Calculations on the band of the C-C stretch of CH bonded to two C and Ru (mixed with the bend of CH bonded to two C and Ru; the higher in wavenumber of 2 such; 2 modes per cell) at the reacting site after the step O-H* + RuCpEt(CO)2 → O-Ru(C5H5)(CO)2* + C2H6 on α-cristobalite SiO2(101) with a single-silanol density of 4.9 nm⁻² (1.6 nm² per periodic cell) with PBEsol (remark: the product may have lower forms) yield a mean length of the stretching bonds of 1.431 Å.
With PBEsol, we obtain for the band of the symmetric C-H stretch of CH3 bonded to Al (one mode per cell) at the reacting site after the step O-H* + O-AlMe2* → (O)2AlMe* + CH4 (earlier: AlMe3 monomer binds at O-H and loses Me as CH4) on InGaZnO4 (amorphous, surface OH: 6.9 nm⁻²) (1.2 nm² per periodic cell) (remark: one small patch, and a learned potential made the glass; another conformer than in r2SCAN+rVV10; the product may have lower forms) a mean length of the stretching bonds of 1.104 Å.
With PBEsol, we obtain for the band of the O-H stretch of weakly hydrogen-bonded OH bonded to two Al (the lower in wavenumber of 2 such; one mode per cell) at the reacting site after the step O-SiMe3* + Al2Me6 → O-Al2Me5* + SiMe4 (earlier: SiMe3(NMe2) binds at O-H and loses NMe2 as HNMe2) on hydroxylated alpha-Al2O3 (0001) carrying 15.3 × 10¹⁴ bridging OH/cm² (1.4 nm² per periodic cell) (remark: the product may have lower forms) a mean length of the stretching bonds of 0.974 Å.
Calculations on the band of the O-C stretch of CH3 bonded to O (one mode per cell) at the reacting site before the step OMe* → O* + CH3* (earlier: OMe is adsorbed alone) on bare Ru(0001) (1.0 nm² cell) with r2SCAN+rVV10 yield a mean length of the stretching bonds of 1.432 Å and a Cartesian force constant between the bond's two atoms (along the bond) of 17.1 eV/Å².
With PBEsol, we obtain for the band of the Ge-B stretch of BH2 bonded to Ge and Si (mixed with the bend of SiH bonded to B and two Si; skeletal bend at SiH bonded to B and two Si; the lower in wavenumber of 2 such; one mode per cell) at the reacting site after the step BH3(g) → BH2* + H* (at the two atoms of one dimer (bare Si and bare Ge)) on otherwise H-passivated Si(001)-(2×1) surface (2.4 nm² per periodic cell) (remark: other bonds also changed, which the equation doesn't show; the product may have lower forms) a mean length of the stretching bonds of 1.985 Å.
With PBEsol, we obtain for the band of the antisymmetric Hf-O stretch of O bonded to three Hf and W (mixed with the Hf-F stretch of F bonded to Hf and W; one mode per cell) at the reacting site after the step O-H* + WF6 → O-WF5* + HF on hydroxylated (-111) surface of monoclinic HfO2 with 2.3 terminal OH/nm² and 2.3 bridging OH/nm² (1.3 nm² per periodic cell) (remark: other bonds also changed, which the equation doesn't show; the product may have lower forms) a mean length of the stretching bonds of 2.281 Å.
With rev-vdW-DF2, we obtain for the band of the Si-N stretch of NH2 bonded to Si (3 modes per cell) at the reacting site before the step N-H* + Mo(NtBu)2(NMe2)2 → N-Mo(NtBu)2(NMe2)* + HNMe2 on β-Si3N4(0001) with surface densities of 6.0 nm⁻² for NH2 and 6.0 nm⁻² for NH (1.5 nm² per periodic cell) a mean length of the stretching bonds of 1.741 Å.
Calculations on the band of the antisymmetric W-F stretch of F bonded to Mo and W (the higher in wavenumber of 2 such; one mode per cell) at the reacting site before the step WF4* → WF3* + F* (earlier: WF6 dissociates at its bond to F, then the fragment gives F to the face) on clean Mo(110) (1.1 nm² per periodic cell) with PBEsol yield a mean length of the stretching bonds of 1.961 Å.
With r2SCAN+rVV10, we obtain for the band of the symmetric C-H stretch of CH3 bonded to Si (one mode per cell) at the reacting site after the step SiH3CH3(g) → SiH2CH3* + H* (at the two atoms of one dimer (bare Ge and bare Ge)) on clean 2×1-reconstructed Ge(001) surface (2.6 nm² per periodic cell) (remark: the product may have lower forms) a mean length of the stretching bonds of 1.094 Å and a Cartesian force constant between the bond's two atoms (along the bond) of 30.1 eV/Å².